r2SCAN run on Na3Nb5O10 (No. 5) finished: enthalpy of formation = -2.56 eV per atom